First-principles data

ScMoC2 (P63/mmc, No. 194) by DFT (LDA) → mean density of states in a window of roughly ±0.2 eV centred on E_F 0.648 states/eV per atom
TlPbGaF6 (P3, No. 143) by DFT-PBEsol → min. optical phonon freq. at Γ (imag. as negative) 54.09 cm^-1, average ε_∞ 2.952, isotropically averaged refractive index n(λ → ∞) 1.718, n_e − n_o -0.075